formula  case  functional  remark  result
bare copper(111)  methoxo(methyl)bis(methylcyclopentadienyl)hafnium adsorbed on a full inhibitor layer of ethanol (bound by EtOH → C2H5O* + ½ H2; 4.7 per nm²), 10 Pa gas pressure, 1.48 nm² cell  transition-state theory on rev-vdW-DF2//r²SCAN+rVV10  not checked against measurements; with estimated vibrations  log10 of the equilibrium fractional coverage by the intact molecule, ignoring reactions (250 °C) -10.5
Cl monomer on Ir(111)  -  transition-state theory on PBEsol with r²SCAN+rVV10's prefactor  the same calculation in r2SCAN+rVV10 missed its lab check on barriers; only a scale, as the barrier is under 3 kT  rate per path of hopping in the easiest direction (400 °C) 2.5e+11 s⁻¹
gaseous cyclo[C(CO)CHCHCHCH]  -  PBE0-D3(BJ)  -  C-O distance 1.15 Å; shortest C-C distance 1.320 Å; longest C-C distance 1.45 Å; C-H distance 1.08 Å
wurtzite Al0.67Sc0.33N with Mg on 4.17% of the cation sites and Hf on 4.17% of the cation sites  stress-free, one quasi-random Al28Sc16Hf2Mg2N48 cell, single domain  DFT-LDA  not checked against measurements  elastic constant C11 296 GPa; elastic constant C12 160 GPa; elastic constant C13 144 GPa; elastic constant C33 157 GPa; elastic constant C44 102 GPa
amorphous 1:2:1 indium-gallium-zinc oxide  Zn atom (bonded to 5 O; 3.92 Å from the defect) at interstitial H (charge +1; as a hydroxyl; nearest metals Zn at 2.4 Å, Ga at 2.4 Å, In at 2.4 Å, Ga at 2.8 Å and In at 2.8 Å)  r2SCAN meta-GGA  not checked against measurements; a learned potential made the glass; without the cell's charged background, about 0.2 eV higher per unit of positive charge; with the core hole its sign may differ  initial-state Zn 1s binding-energy shift (relative to its element's mean in the defect-free film) -0.26 eV; initial-state Zn 1s binding-energy shift (relative to the same atom without the defect) -0.04 eV
free-standing (100) slab of tetragonal (P42/nmc) ZrO<sub>2</sub> with 8 cation layers  indices for (a, b, c) = (3.6, 3.6, 5.2) Å, 3 H<sub>2</sub>O(ads) per 37 Å² on each side  PBEsol on r²SCAN+rVV10 geometries  the same calculation in r2SCAN+rVV10 missed its lab check  surface energy (mean of both faces, relative to the crystal and free H2O at 0 K) -0.26 J/m²
gas-phase WHCl fragmenting into WH and atomic chlorine  -  CCSD(T)//ωB97X-D3(BJ)  not checked against measurements  bond dissociation energy at 0 K 4.30 eV
the gas-phase dissociation Mn(OAc)⁺ → Mn⁺ + OAc  -  ωB97M-V//ωB97X-D3(BJ)  not checked against measurements  dissociation energy at 0 K 4.19 eV
α-cristobalite SiO<sub>2</sub>(101) surface with 4.9 single silanols/nm²  etch step (*O)3Ti(OH) + HCl(g) → (*O)3TiCl + H2O(g) (HCl replacing OH; Ti in place of the reacting Si atom), 1.63 nm² surface cell  rev-vdW-DF2//r²SCAN+rVV10  r2SCAN+rVV10 missed its lab check on barriers; a higher saddle may lie on the way; the saddle covers only a later part of the step  activation barrier (from the start of the path) 0.26 eV; transition-state energy (relative to the separated reactants) -0.54 eV; overall barrier (largest rise from any state to a later one, desorption included) 0.58 eV
an O vacancy in amorphous In-Ga-Zn oxide (In:Ga:Zn = 2:3:1)  174-atom sample no. 2  r2SCAN meta-GGA  a learned potential made the glass; not checked against measurements; corrected for the glass's own relaxation  long-range migration barrier from the deepest site (charge +2) 1.77 eV
cubic BAs  point defect H<sub>As</sub>  r2SCAN meta-GGA  -  distance from the H atom to its nearest neighbour, B (charge -1) 1.19 Å; displacement of the H atom from the lattice site (charge -1) 0.92 Å
reaction of NbBr<sub>5</sub> with HI to form NbBr<sub>4</sub>I and HBr in the gas phase  -  PW6B95-D3(BJ)//ωB97X-D3(BJ)  the same calculation in ωB97M-V missed its lab check on activation energies  activation enthalpy at 298 K (from separated reactants, singlet path) 12.1 kJ/mol
a-Si<sub>3</sub>N<sub>4</sub> with 4.3 NH<sub>2</sub>/nm² and 4.3 NH/nm²  reaction [C2H3O2]* + Mo(NMe2)4 → NMe2* + [C2H3O2]Mo(NMe2)3 (Mo(NMe2)4 = tetrakis(dimethylamido)molybdenum) at a full inhibitor layer of acetic acid (bound by AcOH + NH2* → C2H3O2* + NH3; 4.3 per nm²), less one molecule per cell,, 10 Pa gas pressure, 1.16 nm² cell  transition-state theory on rev-vdW-DF2//r²SCAN+rVV10  not checked against measurements; an unconfirmed saddle; its edge-sharing tetrahedra may be unusually reactive; one patch of a glass that a learned potential made; the slab has a lower form; with estimated vibrations  log10 of the rate constant of the reaction from the adsorbed state in s⁻¹ (250 °C) -12.8
isolated Ni atom on substrate-free 1H-MoTe<sub>2</sub> single layer with a through-thickness Te divacancy, one Te atom missing from each face at the same lateral site  -  rev-vdW-DF2 on r²SCAN+rVV10 geometries  the same calculation in r2SCAN+rVV10 missed its lab check  binding energy (at its deepest site, against the free atom, positive if bound) 4.08 eV; energy relative to the free atom (at the transition state for passing through) -3.30 eV
single Pd atom on S-deficient freestanding monolayer 1H-MoS<sub>2</sub>, one S atom removed from the top surface  adsorbed from above  r²SCAN+rVV10  this method missed its lab check  height above the sheet's mid-plane 1.90 Å
bare Ru(0001) vs. a-SiO<sub>2</sub> (4.1 OH/nm²)  initial uptake of (1-ethyl-1,4-cyclohexadiene)(ethylbenzene)ruthenium after the inhibitor (dimethylamino)trimethylsilane (100 Pa; a full layer wherever it stays), gas-phase precursor at a pressure of 10 Pa  transition-state theory on rev-vdW-DF2//r²SCAN+rVV10 (no better than guessing on published processes)  this method missed its lab check on sticking probabilities; first steps on ideal surfaces, not a film's selectivity; one patch of a glass that a learned potential made; the limits are for a further step that takes 1 s or no time; the reference surface relaxed to a lower form; the slab has a lower form; this approach missed its lab check on selectivity; uptake on Ru(0001) is rough; uptake on SiO2 is rough  lower limit of log10 of the uptake rate on Ru(0001) over that on SiO2 (150 °C) 14.7; lower limit of log10 of the uptake rate on Ru(0001) over that on SiO2 (250 °C) 12.3; upper limit of log10 of the uptake rate on Ru(0001) over that on SiO2 (150 °C) 19.0; upper limit of log10 of the uptake rate on Ru(0001) over that on SiO2 (250 °C) 15.7